Simulation summary

Task: estimate the MACE-MPA-0 (machine-learned potential) result for monoclinic BrLaO$_{2}$Sn in Cm, no. 8.
Answer: enthalpy of formation -2.4 eV per atom

Q: What does MACE-MPA-0 (machine-learned potential) give for rhombohedral BiC$_{3}$LuN$_{6}$ in R3, no. 146?
A: The bulk elastic modulus is 79 GPa.

Q: What does r²SCAN give for trigonal AlAs$_{3}$Ga$_{5}$Sb$_{3}$ in P3m1, no. 156?
A: The volume per atom is 26 Å3/atom.

Task: estimate the r²SCAN result for orthorhombic copper zinc aluminum telluride (CuZn$_{2}$AlTe$_{4}$) in Aem2, no. 39.
Answer: volume per atom 28 Å3/atom